Computed values

Crystal & Symmetry & System & Theory & Remark & Result \\
\hline
(0 1 0) ScGaN$_{2}$ surface & Cm & film 5.1 angstroms in thickness & DFT (PBEsol) & - & CBM depth below vacuum 2.9 eV \\
(0 0 1) Rh$_{2}$Si surface & Pnma & film 11.1 angstroms in thickness & SCAN+rVV10 & - & workfunction 4.8 eV \\
(1 1 1) AuCu3-type TbTl$_{3}$ surface & - & film 5.4 angstroms in thickness & LDA+U & not the ground state; doubtful: the cells may be in different spin or electronic states, so their differences needn't come from the stated change & net spin moment 1.6 μ_B/atom \\
B2 PdAl & - & substitutional Au on the Pd site (Au$_{\mathrm{Pd}}$), 1/16 substitution & DFT (PBEsol) & - & density of states within about 0.4 eV of the Fermi energy 0.328 states/eV per atom \\
ScHfPt & Pnma & neutral Sc on the Pt site (Sc$_{\mathrm{Pt}}$), 24-atom supercell & SG4 & - & density of states within about 0.4 eV of the Fermi energy 0.865 states/eV per atom \\
BaAg$_{4}$Sb$_{2}$ & P4$_{2}$/mnm & - & HSE06 hybrid DFT & - & density of states within about 0.4 eV of the Fermi energy 0.167 states/eV per atom \\
(1 1 0) HfMnIrRh surface & F-43m & film 4.4 angstroms in thickness & HISS & - & computed energy gap 0.0 eV \\
Cs2PdAuO4 & Amm2 & - & DFT (PBEsol) & - & mean atomic volume 24 Å³ per atom \\
Ti$_{2}$IrSi$_{2}$ & C2/m & - & MGGAC & - & density of states within about 0.2 eV of the Fermi energy 0.624 states/eV per atom \\
LaPdCuSn2 & P21/m & (010) surface, 13.4 Å film & DFT (PBEsol) & - & workfunction 4.1 eV \\
RhGaSe3 & - & Sn substituting for Ga in a sheet, 1 in 4 & EV93 & - & workfunction 4.6 eV \\
Au$_{4}$CuInSn$_{6}$ & R3 & substitutional Li on the Au site (Li$_{\mathrm{Au}}$) (site 1 of 4), 1/8 substitution & r2SCAN+SOC & - & density of states within about 0.4 eV of the Fermi energy 0.384 states/eV per atom \\